compound	space group	theory	result
h-yttrium manganate	P63cm, no. 185	r²SCAN+U	mean Bader atomic volume of yttrium 11.9 Å³; mean Bader atomic volume of manganese 9.3 Å³; mean Bader atomic volume of oxygen 13.7 Å³
Mg2Cu3	Cmce, no. 64	r2SCAN	mean Bader atomic volume of magnesium 6.7 Å³; mean Bader atomic volume of copper 21.4 Å³
Na5H7S4O18	P-1, no. 2	r2SCAN	mean Bader atomic volume of sodium 8.7 Å³; mean Bader atomic volume of hydrogen 1.5 Å³; mean Bader atomic volume of sulfur 3.5 Å³; mean Bader atomic volume of oxygen 16.6 Å³
Rb2CuAgH4	Fddd	r2SCAN	mean Bader atomic volume of rubidium 30.3 Å³; mean Bader atomic volume of copper 17.3 Å³; mean Bader atomic volume of silver 23.7 Å³; mean Bader atomic volume of hydrogen 12.7 Å³
Fe2Ni3Ir	P21/m, no. 11	r2SCAN	mean Bader atomic volume of iron 10.1 Å³; mean Bader atomic volume of nickel 11.1 Å³; mean Bader atomic volume of iridium 17.3 Å³
MgNi2Si2	I4/mmm, no. 139	r2SCAN	mean Bader atomic volume of magnesium 6.0 Å³; mean Bader atomic volume of nickel 14.7 Å³; mean Bader atomic volume of silicon 16.9 Å³
CePt5Sb	P-1, no. 2	r2SCAN	mean Bader atomic volume of cerium 18.6 Å³; mean Bader atomic volume of platinum 18.8 Å³; mean Bader atomic volume of antimony 17.4 Å³
Na3PTe4	I-43m, no. 217	r²SCAN+rVV10	mean Bader atomic volume of sodium 10.7 Å³; mean Bader atomic volume of phosphorus 19.7 Å³; mean Bader atomic volume of tellurium 46.6 Å³
La4Co2Pd	I-42d, no. 122	r2SCAN	mean Bader atomic volume of lanthanum 24.5 Å³; mean Bader atomic volume of cobalt 24.4 Å³; mean Bader atomic volume of palladium 28.7 Å³
Mg3Rh4Si	R-3m	r2SCAN	mean Bader atomic volume of magnesium 4.9 Å³; mean Bader atomic volume of rhodium 21.2 Å³; mean Bader atomic volume of silicon 11.8 Å³
TiTaW2	F-43m, no. 216	r2SCAN	mean Bader atomic volume of titanium 10.0 Å³; mean Bader atomic volume of tantalum 16.3 Å³; mean Bader atomic volume of tungsten 19.6 Å³
Mg4In15Sn	P4/mmm, no. 123	r2SCAN	mean Bader atomic volume of magnesium 8.6 Å³; mean Bader atomic volume of indium 28.9 Å³; mean Bader atomic volume of tin 28.2 Å³